| formula | space group | system | theory | remark | result |
|---|---|---|---|---|---|
| VSe2 (vanadium diselenide) | P-3m1 | AFM, alternating (10-11) planes | vdW-DF-C09 | doubtful: it includes the strain energy of another functional's geometry | energy relative to the ferromagnetic start 8.81 meV per V atom |
| Ta7V | R-3m | - | SevenNet-l3i5 (machine-learned potential) | - | shear modulus (Hill average) 20.32 GPa; Young's modulus (Hill average) 58.93 GPa; elastic constant C11 220.1 GPa; elastic constant C12 177.6 GPa; elastic constant C13 186.2 GPa; elastic constant C33 236.0 GPa |
| Mg3Pd4Ga2 | P-3m1 | +2.4% (0001) biaxial strain, out-of-plane dimension fixed | DFT (PBEsol) | doubtful | density of states within about 0.2 eV of the Fermi level 0.376 states/eV per atom; energy relative to the unstrained cell 14.71 meV/atom |
| TiPdAu6 | C2/m | -1% uniaxial deformation along [100] | EAM (force field) | - | volume 16.9 Å³ per atom |
| Sc4Pd4SnPb | P4/mnc | - | r2SCAN meta-GGA | - | density of states within about 0.4 eV of the Fermi level 0.482 states/eV per atom; energy relative to the P4/m order 0.729 meV/atom |
| Ru2RhNi2Ga5 | R-3m | -0.5% uniaxial deformation along [0001] | rSCAN | - | theoretical band gap 0.00 eV |
| Zr3Ta3In2 | I4mm | - | AM05 | doubtful: it includes the strain energy of another functional's geometry | formation energy -0.11 eV per atom |
| VCd3 | Pm-3m | on the lattice of NbCd3 | r2SCAN+SOC | - | net magnetic moment 0.75 μB per atom |
| PtCuF4 | Immm | +1.5% uniaxial strain along [100] | r2SCAN meta-GGA | - | lattice constant a 2.953 Å; lattice constant b 6.971 Å; lattice constant c 7.749 Å; density 6.966 g/cm³; mean distance to the nearest neighbour 1.941 Å; shortest distance from Pt to its first shell of neighbours 1.976 Å |
| Fe2Pd5Ni2Si | P4/mmm | - | PBEsol+DMFT | - | largest lasting moment of a d shell in the paramagnet 2.779 μB; largest instantaneous moment of a d shell 2.914 μB |
| ZrTa2Fe3 | P4/mmm | biaxial ε∥ = +1.2%, (001) plane | PET-OMat-S (machine-learned potential) | - | volume 15.1 Å³ per atom |
| HfWO5 | C2/m | uniaxial ε_[001] = +1%, ε⊥ = 0 | r2SCAN meta-GGA | - | theoretical band gap 2.27 eV |